First-principles data

Lead replacing tin (Pb_Sn) in SnSrO3 [Cmcm, no. 63] (1 in 6) was studied in SOGGA, where its computed widest gap near the Fermi level equals 1.892 eV and its computed gap between filled and empty levels equals 1.892 eV. In the lab, undoped SnSrO3 (Pnma) shows a band gap of 4.16 eV.
Within DFT-r2SCAN, Ta2FeO6 [C2/m, no. 12] is found to have a computed band gap of 0.92 eV.
Gallium replacing indium (Ga_In) in InLa4Te3 [I4/mmm, no. 139] (1 in 4) was studied in DFT-r2SCAN, where its lattice constant a equals 6.502 Å, its lattice constant c equals 13.05 Å, its mean distance from the doped site to its 6 nearest neighbours equals 3.156 Å and its change in volume per atom equals -0.723 %.
a (1 1 0)-oriented Co4Mn surface [I4/m, no. 87] (11.6 Å film) was studied in DFT-r2SCAN, where its surface energy equals 2.49 J/m2.
Within DFT-r2SCAN, bismuth replacing arsenic (Bi_As) in ordered CoAs0.25Sb0.75 [Pmm2, no. 25] (1 in 4) is found to have a lattice constant a of 3.795 Å, a lattice constant b of 5.149 Å, a lattice constant c of 6.583 Å, a mean distance from the doped site to its 6 nearest neighbours of 2.632 Å and a change in volume per atom of 1.887 %.
Within GW (G0W0@r2SCAN), the (010) surface of Al2BAs3 [Imm2] (5.7 Å film) is found to have a computed smallest direct gap of 1.482 eV.
Within rVV10, a nanosheet of NbS2F2 [P-1, no. 2] (1 layer) is found to have a cleavage energy of 0.31 J/m2.
The (100) surface of CaRuSn [P4/nmm] (9.0 Å film) was studied in DFT-r2SCAN, where its density of states within about 0.2 eV of the Fermi level equals 0.533 states/eV per atom.
Within PET-OMat-S (machine-learned potential), Mg2Zn2S3Se [P4/mmm] is found to have a bulk modulus of 74 GPa.
a (10-10)-oriented Ni3HfGe2 surface [P63/mmc, no. 194] (7.0 Å film) was studied in r2SCAN+rVV10 (remark: doubtful: it includes the strain energy of another functional's geometry), where its surface energy equals 2.04 J/m2.
Within DFT-HSE06, H substituting for O (5-fold site) in LaVO3 [Pnma] (1 in 24) (remark: not the ground state) is found to have a net spin moment of the cell of 17 μB and a largest spin moment on one atom of 1.991 μB.
CuRb3Cs2Sb2 [R3m, no. 160] was studied in DFT-HSE06, where its density equals 4.071 g/cm³, its mean distance to the nearest neighbour equals 3.310 Å, its lattice constant a equals 6.321 Å, its lattice constant c equals 29.33 Å, its mean distance from Cs to its 8 nearest neighbours equals 3.940 Å and its mean distance from Rb to its 8 nearest neighbours equals 3.900 Å.
HfSc5N6 [C2/m, no. 12] was studied in HSE03, where its density of states within about 0.4 eV of the Fermi level equals 0.110 states/eV per atom.
Within DFT-r2SCAN, a (1 1 0)-oriented Heusler AlCo2Ti surface (8.1 Å film) is found to have a magnetic moment of 0.36 μB/atom.
Within optPBE-vdW, a (0 1 0)-oriented Ba2GeNAs surface [P21/m, no. 11] (6.3 Å film) is found to have an ionization potential of 3.06 eV.
Zinc replacing magnesium (Zn_Mg) (4-fold site) in Mg2SiO4 [Cmc21, no. 36] (1 in 12) was studied in DFT (LDA), where its computed widest gap near the Fermi level equals 4.275 eV and its computed gap between filled and empty levels equals 4.275 eV. Experimentally, undoped Mg2SiO4 (forsterite, Pnma) has a band gap of 7.8 eV.
a (1 1 0)-oriented Au2Nb3 surface [I4/mmm, no. 139] (4.8 Å film) was studied in r2SCAN+SOC (remark: doubtful: it includes the strain energy of another functional's geometry), where its surface energy equals 1.73 J/m2.
ordered Sn4BiAs0.5P1.5 [Pm, no. 6] was studied in DFT-HSE06, where its computed band gap equals 0.00 eV.
A neutral molybdenum-on-selenium antisite (Mo_Se) (site 2 of 4) in ordered TaW0.5Mo0.5Se4 [P-6m2, no. 187] (36-atom cell) was studied in r2SCAN-L, where its density of states within about 0.4 eV of the Fermi level equals 0.459 states/eV per atom.
Within DFT-PBEsol, ScYN2 [Pmmm, no. 47] is found to have a computed gap between filled and empty levels of 0.000 eV.
Within DFT-r2SCAN, a neutral lanthanum-on-aluminum antisite (La_Al) in AlCu3La2 [P63/mmc, no. 194] (36-atom cell) is found to have a mean outward shift of the defect site's first shell of neighbours of 0.327 Å and a largest shift of a host atom of 0.435 Å.
Within vdW-DF3-opt1, a neutral copper-on-silver antisite (Cu_Ag) in Cu2AgMg [I-4m2, no. 119] (32-atom cell) is found to have a density of states within about 0.4 eV of the Fermi level of 0.301 states/eV per atom.
a (1 1 0)-oriented InAgCa2 surface [Fm-3m, no. 225] (5.3 Å film) was studied in v2-sregTM (remark: doubtful), where its density of states within about 0.2 eV of the Fermi level equals 0.525 states/eV per atom.
Within DFT-HSE06, AgCs4I3 [Cmmm, no. 65] is found to have a computed widest gap near the Fermi level of 2.584 eV and a computed gap between filled and empty levels of 2.584 eV.
Within DFT (LDA), a (11-20)-oriented LiRbGeF6 surface [P312, no. 149] (5.2 Å film) is found to have a surface energy of 0.38 J/m2.
Within DFT-r2SCAN, As substituting for Si (5-fold site) in La2ScPd4Si3 [C222] (1 in 9) is found to have a substitution energy of -0.46 eV.
PtLaAs [P63/mmc, no. 194] was studied in SOGGA, where its density of states within about 0.4 eV of the Fermi level equals 0.365 states/eV per atom.
Within DFT (LDA), a (11-20)-oriented CaHSBr surface [P63mc, no. 186] (6.5 Å film) is found to have an electron affinity of 2.53 eV.
Yttrium replacing barium (Y_Ba) in TaLaBa2O6 [R-3, no. 148] (25% Y) was studied in DFT-r2SCAN, where its lattice constant a equals 6.122 Å, its lattice constant c equals 14.52 Å, its mean distance from the doped site to its 3 nearest neighbours equals 2.315 Å and its change in volume per atom equals -2.991 %.
A neutral Li interstitial in Ba2SrB2O6 [C2/m] (33-atom cell) was studied in r2SCAN+D4, where its net spin moment of the cell equals 1 μB and its largest spin moment on one atom equals 0.065 μB.
Within DFT-PBEsol, the (110) surface of Ni3B [I-4] (11.8 Å film) is found to have a surface energy of 2.34 J/m2.
Within DFT (LDA), barium replacing strontium (Ba_Sr) in ordered SrMg2Sn0.5Ge1.5 [C222, no. 21] (1 in 6) (remark: doubtful) is found to have a density of states within about 0.4 eV of the Fermi level of 0.206 states/eV per atom.